Computed values

Crystal & Space group & System & Functional & Remark & Result \\
\hline
amorphous HfO$_{2}$ with 6.7 F/nm² & - & reaction Hf* + 4 F* + 3 HBr(g) → Hf vacancy + HfFBr3(g) + 3 HF(g) at a top Hf atom (originally bonded to 5 F and 1 O), 1.19 nm² cell & HSE06-D3(BJ)//r2SCAN+rVV10 & r2SCAN+rVV10 missed its lab check on which materials etch; one patch of a glass that a learned potential made; the surface is metastable, as it has a lower form & overall reaction energy per removed atom 4.30 eV \\
cyclo[CH$_{2}$CH$_{2}$CH$_{2}$CH$_{2}$CH$_{2}$]* + * → cyclo[CH$_{2}$CH$_{2}$CH$_{2}$CH$_{2}$CH]* + H* over Ru(10$\bar{1}$5) & - & - & harmonic transition-state theory on RPBE//rev-vdW-DF2 & - & common logarithm of the rate constant of the back reaction in s⁻¹ per site, at 300 °C and unit coverages 5.6; log10 of the reactive uptake coefficient per gas-surface collision at T = 300 °C -8.9 \\
otherwise clean Si(001)-2×1 with one As atom at the other end of the first atom's dimer & - & reaction Cl* + H* → HCl(g) (recombinative desorption) at neighbouring atoms of two dimers in one row (Si-Cl and Si-H), 2.36 nm² cell & rev-vdW-DF2//r2SCAN+rVV10 & r2SCAN+rVV10 missed its lab check on barriers; the saddle may be that of another motion & forward reaction barrier, E$_{a}$,fwd 2.76 eV \\
the (201)[010] symmetric tilt grain boundary in C11b MoSi2 & - & - & RPBE & not checked against measurements & W$_{sep}$ 2.88 J/m^2 \\
amorphous organosilicate dielectric (SiCOH) containing one -CH3 group per silicon atom (simulated as Si$_{22}$C$_{22}$O$_{33}$H$_{66}$) & - & reaction Si-CH3 + NH3 → Si-NH2 + CH4 of one molecule with one Si-CH3 bond, at one 1.84 Å bond picked as typical, with the attacked Si bonded to 3 O and 1 C, and the leaving C to 3 H and 1 Si at angles of 109°, 111° and 113° to the bond & PBE0-D3(BJ) on r2SCAN+rVV10 geometries & barely checked against measurements; the glass is a bond-switching model; probably about 0.2 eV too low, to judge by coupled cluster on molecules & barrier height ΔE‡ relative to the infinitely separated molecule and glass 2.35 eV \\
sapphire (Al$_{2}$O$_{3}$) & - & C$_{O}$–Ca$_{Al}$ center, charge +1, C1 symmetry, local vibrational mode: the 2nd highest of 2 & RPBE at r2SCAN's lattice & its lab check passed, but had no case like this & harmonic wavenumber for a supercell of 80 lattice sites with single-k-point sampling 946 cm⁻¹ \\
clean (110) surface of molybdenum & - & reaction MoO2Cl2 → MoO2Cl2* (between the inhibitors) at a full inhibitor layer of butanal (bound by butanal → C4H7O* + ½ H2; 5.9 per nm²), 1.54 nm² cell, gas at 10 Pa & transition-state theory on optB88-vdW//r2SCAN+rVV10 & not checked against measurements; from a constrained structure, not a true saddle; the adsorbed precursor is ionized, so this holds only at about one per cell; the top may be a constrained point on the way into the layer; with estimated vibrations & Arrhenius activation energy at 400 °C, relative to the adsorbed state 1.36 eV; log10 k$_{fwd}$ (k$_{fwd}$ in s⁻¹, adsorbed reactant) at 400 °C 1.7 \\
HfZrO$_{4}$ & #7 & F$_{O}$, polar orthorhombic phase, Hf and Zr in alternate (001) planes, charge +1, at a 3-fold site of O, C1 symmetry, atom: the defect's F, with 2 Hf, 1 Zr and 2 O as neighbours & RPBE at r2SCAN's lattice & - & Einstein frequency along the stiffest axis (all other atoms fixed) 438 cm⁻¹ \\